DFT results

Formula, System, Functional, Remark, Result
low-k organosilicate glass (SiCOH) with a 1:1 CH3:Si ratio (Si₂₂C₂₂O₃₃H₆₆ supercell), "reaction Si-O + H2O → Si-OH + H-O of one molecule with one Si-O bond, scission of one 1.62 Å bond chosen for its low-lying transition state, with 3 O and 1 C around the attacked silicon and 2 Si subtending 152° at the leaving oxygen", r²SCAN on r²SCAN+rVV10 geometries, the same calculation in r2SCAN+rVV10 missed its lab check on reaction energies; the glass is a bond-switching model, energy of the product minus that of the free molecule plus the empty glass 0.16 eV
Ru(0001) with 4.0 F per nm² on its terrace, "etch step *RuO2 + *F → RuO2F(g) (the Ru is an adatom, and takes F from the terrace), 1.01 nm² cell", RPBE//r²SCAN+rVV10, not checked against measurements; a structure isn't fully relaxed, reaction energy with the adsorbed products as the final state 0.60 eV
bare Cu(111), "reaction C2F3O2* → C2F3O* + O* at a full inhibitor layer of CF3COOH (bound by CF3COOH → C2O2F3* + ½ H2; 6.1 per nm²), 1.48 nm² cell", RPBE//r²SCAN+rVV10, r2SCAN+rVV10 missed its lab check on layers' densities and losses; other bonds change too; the products may lie far above their lowest places, reaction energy with products adsorbed 2.41 eV
reaction Mo(N(CH3)2)4* → Mo(CH3NCH2)(N(CH3)2)3* + H* on Si-terminated tetragonal MoSi2(112), -, r²SCAN+rVV10//rev-vdW-DF2, this method puts whole depositions too far uphill, reaction energy at infinite separation of the adsorbed species -1.87 eV
otherwise clean Si₀.₇₅Ge₀.₂₅(001) 2×1 surface, "reaction H* + H* → H2(g) (recombinative desorption) at the two atoms of one dimer (Si-H and Si-H), A = 2.41 nm² per surface cell", HSE06-D3(BJ)//r²SCAN+rVV10, not checked against measurements; one random arrangement of the alloy, "reaction energy ΔE_r to the isolated products 1.98 eV; ΔE(ads. products), pre-desorption reaction energy 1.89 eV; energy needed to release the adsorbed product into the gas phase 0.09 eV"
amorphous SiO₂ with 4.1 OH per 100 Å² of surface, "reaction O-[C3H9Si]* + Ru(acac)3 → O-Ru(acac)2* + [C3H9Si]acac (Ru(acac)3 = tris(acetylacetonato)ruthenium) at a full inhibitor layer of (dimethylamino)trimethylsilane (bound by SiMe3(NMe2) + H* → SiC3H9* + C2H7N; 2.8 per nm²), less one molecule per cell,, A = 1.45 nm² per cell", HSE06-D3(BJ)//r²SCAN+rVV10, not checked against measurements; one patch of a glass that a learned potential made; the slab has a lower form, adsorbed-product state energy with respect to the isolated reactants 0.77 eV; net reaction energy with reactants and products at infinite separation 1.71 eV
the reaction SiHI2* → SiHI* + I* on Ni/Si-terminated NiSi(111), -, optB88-vdW//rev-vdW-DF2, not checked against measurements, reaction energy at infinite separation of the adsorbed species -0.68 eV
amorphous Si2N2O, "reaction Si-O + H2 → Si-H + H-O of one molecule with one Si-O bond, lowest found in a search over such bonds", PBE0-D3(BJ) on r²SCAN+rVV10 geometries, the same calculation in r2SCAN+rVV10 missed its lab check on reaction energies; a learned potential made the glass, energy of the product minus that of the free molecule plus the empty glass -0.23 eV